HSE06 hybrid DFT predicts that Ag3 Cu1 S2 (space group Pmmn, no. 59) has a calculated Eg of 1.11 eV. Experiment gives Ag3 Cu1 S2 (jalpaite, I41/amd) a band gap of 1.05 eV (298 K, direct).
r2SCAN meta-GGA gives lithium oxide chloride (space group Pm-3m, no. 221) a formation energy of -1.99 eV atom⁻¹.